Computed values

The (11-20) face of Cu5Zn2 (R-3m) (thickness t = 3.9 Å) was studied in PBE, where its γ_surf equals 1.35 J/m².
The (110) face of B1 PbSe (thickness t = 8.7 Å) was studied in PBE, where its γ_surf equals 0.25 J/m².